First-principles data

## F-43m 3C-SiC with V impurities filling 3.12% of the Si sites (N_V = 1.5×10²¹ cm⁻³), periodic dopant array, charge state q = 0, cell fixed to the undoped r2SCAN lattice, local symmetry -42m, no SOC
HSE06 on r2SCAN geometries results
remark: not checked against measurements; another form is close in energy, and other methods may prefer it
mean energy of the second-lowest minority-spin V d level in the conduction band relative to the VBM: 3.63 eV
lower edge of the second-lowest minority-spin V d band in the conduction band relative to the VBM: 3.63 eV
highest energy of the second-lowest minority-spin vanadium d level in the conduction band above the valence-band top: 3.63 eV
filling of the second-lowest minority-spin V d level in the conduction band: 0.0 %
percentage of the second-lowest minority-spin V d level in the conduction band localized on V: 80 %

## ZnO (P63mc) with V on 6.25% of the Zn sites (2.6×10²¹ cm⁻³), periodic array of neutral dopants, at the undoped r2SCAN lattice, no spin-orbit coupling
LAK on r2SCAN geometries results
remark: not checked against measurements
mean energy of the second-lowest minority-spin V d level in the conduction band relative to the VBM: 4.81 eV
lower edge of the second-lowest minority-spin V d band in the conduction band relative to the VBM: 4.32 eV
highest energy of the second-lowest minority-spin vanadium d level in the conduction band above the valence-band top: 5.32 eV
filling of the second-lowest minority-spin V d level in the conduction band: 0.0 %
percentage of the second-lowest minority-spin V d level in the conduction band localized on V: 73 %